Calculated properties

Task: estimate the HSE06 hybrid DFT result for substitutional Tc on the Al site (TcAl) in wurtzite AlN (charge -2, spin 2, about Cs symmetry, nucleus: Al with 4 N at 1.81 to 1.90 Å, 3.24 Å from the atom with the most spin) (remark: the isotropic part lacks core polarization).
Answer: isotropic ²⁷Al hyperfine coupling a 4.66 MHz and axial ²⁷Al hyperfine coupling b (A∥ = a + 2b) 0.53 MHz

Q: What does HSE06 hybrid DFT give for the Cu-Ca pair ($\mathrm{Cu_{i}}$–$\mathrm{Ca_{Al}}$) in α-Al$_2$O$_3$ (R$\bar{3}$c) (charge +2, spin 1, about C1 symmetry, nucleus: Al with 6 O at 1.80 to 1.99 Å and 1 Cu at 2.27 Å, 2.27 Å from the atom with the most spin) (remark: the isotropic part lacks core polarization)?
A: The isotropic ²⁷Al hyperfine coupling a is -5.88 MHz and the axial ²⁷Al hyperfine coupling b (A∥ = a + 2b) is 0.64 MHz.